{"compound": "SrBaO2", "space_group": "#141", "method": "rigid-ion Morse (force field)", "V/N [Å³ per atom]": 18.9}